First-principles data

According to r²SCAN, VFe2Zn [Fm-3m, no. 225] has a states at the Fermi level of 1.25 per eV per atom.